Pt2Si3 (0001) contact to La2SiO5 (100); r2SCAN+rVV10 with HSE06 band edges (remark: this method failed a lab check: a barrier's change between two metals on one substrate); Schottky barrier Φn 2.17 eV; Schottky barrier Φp 4.07 eV
1L-MoSSe (S side down) supported on Cd (10-10); r2SCAN+rVV10 with HSE06 band edges (remark: this method failed a lab check: a barrier's change between two contacts, against spectra); Schottky barrier Φn 0.271 eV; Schottky barrier Φp 1.676 eV